Compound & Space group & Case & Method & Remark & μ(Ru) [Bohr magnetons] \\
\hline
Cu (copper) & Fm$\bar{3}$m, #225 & Ru impurity on the (111) surface, Ru substituting for a surface-layer Cu atom at the foot of the close-packed B-type step (triangular microfacet) on unreconstructed vicinal (332), terrace width 11.7 Å, one Ru per 7.6 Å of step & RPBE on rescaled PBEsol geometries & relaxed with another moment than this method's & 0.0 \\